Calculated properties

When CoNi9Zn2 (space group P4/mmm) is calculated with DFT-r2SCAN, the reflectance (450 nm) is 63 %, the reflectance (550 nm) is 69 %, the reflectance (633 nm) is 69 % and the reflectance (650 nm) is 69 %.
We ran DFT-r2SCAN on Mg5AuIn4 (space group P4/mmm) and found that its reflectance (450 nm) is 79 %, its reflectance (550 nm) is 83 %, its reflectance (633 nm) is 85 % and its reflectance (650 nm) is 85 %.
We ran DFT-r2SCAN on Mg5Zn (space group Amm2) and found that its reflectance (450 nm) is 91 %, its reflectance (550 nm) is 91 %, its reflectance (633 nm) is 90 % and its reflectance (650 nm) is 90 %.
When AgSi3Sr2 (space group Fmmm) is calculated with DFT-r2SCAN, the reflectance (450 nm) is 45 %, the reflectance (550 nm) is 39 %, the reflectance (633 nm) is 36 % and the reflectance (650 nm) is 36 %.
When CaIn9Mg3 (space group C2/m) is calculated with DFT-r2SCAN, the reflectance (450 nm) is 83 %, the reflectance (550 nm) is 82 %, the reflectance (633 nm) is 80 % and the reflectance (650 nm) is 80 %.
We ran DFT-r2SCAN on MoPt14Zn (space group P4/mmm) and found that its reflectance (450 nm) is 72 %, its reflectance (550 nm) is 75 %, its reflectance (633 nm) is 76 % and its reflectance (650 nm) is 76 %.
When Pd2S6TeV3 (space group P-62m) is calculated with DFT-r2SCAN, the reflectance (450 nm) is 42 %, the reflectance (550 nm) is 47 %, the reflectance (633 nm) is 47 % and the reflectance (650 nm) is 46 %.
When MgTaFe4 (space group F-43m) is calculated with DFT-r2SCAN, the reflectance (450 nm) is 52 %, the reflectance (550 nm) is 60 %, the reflectance (633 nm) is 56 % and the reflectance (650 nm) is 56 %.